{"formula": "Al1 Cu2 Zr5", "sg": "#139", "xc": "PET-MAD-S 1.6 (machine-learned potential)", "remark": "without LO-TO splitting", "ω_max(Γ) [cm^-1]": 250}
{"formula": "Ca2 Ga1 In1 N1 P1", "sg": "#44", "xc": "AM05", "remark": "doubtful: it includes the strain energy of another functional's geometry", "enthalpy of mixing ΔH_mix from the P4mm end members Ca2InGaN2 and Ca2InGaP2 [meV/atom]": 93.55}